With mBJ, we obtain for Zr₃HfO₈ (space group P-4m2, No. 115) (ε_biax = +2% in the (001) plane, all other strains zero) a computed band gap of 4.8 eV.

With r2SCAN, we obtain for Co₄NiSi₁₀ (space group Immm, No. 71) ((001) plane strained biaxially by -1.6%) a computed band gap of 0.0 eV.

Calculations on HfCrCSi (space group R3m) with PBEsol yield a DOS within ~0.2 eV of EF of 0.603 states/eV per atom and an average band velocity magnitude at EF of 2.346 10⁵ m/s.

Calculations on Zr₃TiO₈ (space group I-42m, No. 121) with r2SCANh yield a computed band gap of 4.7 eV.

Calculations on NiAuSn₈ (space group C222, No. 21) ((001) plane strained biaxially by +2%) with LDA yield a DOS within ~0.2 eV of EF of 0.429 states/eV per atom and a mean in-plane normal stress in the tension-positive convention of 2.324 GPa.

Calculations on HfTiC₂ (space group P4/mmm, No. 123) with PET-MAD-S 1.6 (machine-learned potential) yield an E_form of -1.0 eV atom⁻¹.

With MACE-MPA-0 (machine-learned potential), we obtain for InGa₄AlN₆ (space group P3m1, No. 156) a frequency of the lowest Γ-point optical mode (negative values denote imaginary frequencies) of 64.10 1/cm.

Calculations on an ultrathin sheet of HfSSe with LDA (remark: without LO-TO splitting) yield a highest-frequency Γ mode without LO–TO splitting of 314 1/cm.

With PBE, we obtain for an ultrathin sheet of stannous oxide (SnO) an ionization energy of 5.4 eV.

With r2SCAN, we obtain for NiAgCu₂ (space group P4mm, No. 99) (remark: doubtful) a DOS within ~0.2 eV of EF of 0.493 states/eV per atom.

Calculations on HfTi₅C₃N₃ (space group Cm, No. 8) with GFN1-xTB (tight binding) yield a mean atomic volume of 10 Å³/atom.

Calculations on SnGeO4 (space group Pnc2) with PBE (remark: doubtful) yield a static relative permittivity of 17.